Calculated properties

* Pt3PdGeSi3 (Pm): LAK N(E) within ~0.4 eV of E$_F$ 0.253 states/eV per atom
* SnSi$_3$C$_2$Ge$_2$ (R3m), $\mathrm{Ga_{Sn}}$ center, 1 out of 4: rSCAN N(E) within ~0.4 eV of E$_F$ 0.110 states/eV per atom